Simulation summary

DFT-PBEsol gives Si5C [I-4m2] a lattice constant a of 3.569 angstrom, a c lattice constant of 15.41 angstrom, a theoretical density of 2.579 g/cm³, a mean nearest-neighbour (NN) spacing of 2.160 angstrom and a d_min (non-H atoms only) of 2.035 angstrom.
PBE0@PBE gives a sheet of HfSSe [R3m] (1 layer) (remark: doubtful) an E_vac − E_CBM of 5.0 eV.
DFT-PBEsol gives the (100) surface of ZrNiGe2 [Pmn21] (5.9 Å film) a surface energy σ of 1.4 J/m2.
DFT (LDA) gives a sheet of BN [P-6m2] (1 layer) a formation energy of -1.5 eV/atom.
DFT-PBEsol predicts that a (1 1 0) slab of ZnNiMn2 [P4/mmm] (8.2 Å film) has a net magnetic moment μ of 2.0 Bohr magnetons per atom.
DFT-PBE predicts that the (010) surface of ZrTi2N3 [Immm] (6.6 Å film) has a mean nearest-neighbour (NN) spacing of 2.106 angstrom, a film thickness (nucleus to nucleus) of 4.530 angstrom and a shortest interatomic distance d_min of 2.025 angstrom.
PBEsol+U gives a neutral F monovacancy (V_F) (site 1 of 2) in lithium hexafluoromanganate(IV) (Li2MnF6) [P4_2/mnm] (36-atom cell) a net spin magnetisation per cell of 13 μB and a largest single-site spin moment (m_max) of 3.737 μB.
DFT-PBE predicts that Zn2Cs2Cl3Br3 [P-6m2] has a cell volume per atom of 32 Å³/atom.
DFT (LDA) predicts that an As atom occupying a Sb lattice site (As_Sb) in La2Sb [I4/mmm] (1 in 10) has a ΔE_sub of -0.2 eV.
DFT-PBEsol gives a (0001)-oriented slab of indium (In) (about 14 Å thick, with Cu for the outermost In) (remark: doubtful) a DOS near EF (about ±0.2 eV) of 0.381 states/eV per atom.
DFT-PBE predicts that a (1 0 1) slab of bismuth oxyselenide (Bi2O2Se) [I4/mmm] (3.7 Å film) has a surface energy σ of 0.4 J/m2.
DFT-r2SCAN predicts that TaV2B6 [R-3m] has a polycrystalline longitudinal sound velocity of 8.901 km s⁻¹, a speed of sound (shear waves, polycrystal) of 5.521 km s⁻¹ and an elastic-constant Debye temperature TD of 895.4 K.
DFT-PBEsol predicts that a (0001) film of Nb2Mn (about 11 Å thick ({111} on the underlying cubic axes)) has a WF of 3.5 eV.
HSE06+D3(BJ) gives anti-K2NiF4-type Bi2Ca4O a calculated energy band gap of 1.4 eV.
DFT (LDA) predicts that In4AsP3 [P-43m] has a calculated energy band gap of 0.0 eV.
DFT-PBEsol predicts that Ti3Co3Ge2Si [P-6] has a formation energy of -0.7 eV/atom.
DFT-PBE gives the (11-20) surface of InGaP2 [P3m1] (6.1 Å film) an E_vac − E_CBM of 4.4 eV.
DFT-r2SCAN gives a (11-20) slab of InAl3AsSb3 [R3m] (13.0 Å film) an ionization potential of 4.8 eV.
DFT-PBE predicts that a 2D sheet of WSTe [P-3m1] (3 layers) (remark: doubtful: the gap is so narrow that the bands may be inverted) has a directionally averaged hole effective mass (harmonic mean) of 0.454 mₑ.
DFT-PBE predicts that a neutral N monovacancy (V_N) in WC-type niobium nitride [P-6m2] (36-atom cell, Nb-rich) has a defect formation enthalpy ΔHf of 1.9 eV.
DFT (LDA) predicts that a (1 0 0) slab of NbScSi2 [Pmn2_1] (7.4 Å film) has a calculated energy band gap of 0.0 eV.
DFT (LDA) predicts that a neutral Mg monovacancy (V_Mg) (site 2 of 2) in HgCdMg2Te4 [Pm] (32-atom cell) (remark: doubtful: the moment doesn't fit the electron count, so bands are partly filled on this k-mesh) has a net spin magnetisation per cell of 0.653 μB and a largest single-site spin moment (m_max) of 0.108 μB.
LAK gives a (10-10) slab of magnesium telluride (MgTe) [P6_3mc] (11.8 Å film) an ionization potential of 5.9 eV.
DFT-PBEsol gives the (001) surface of ZrTa2C3 [I4/mmm] (13.5 Å film) a DOS near EF (about ±0.2 eV) of 0.341 states/eV per atom.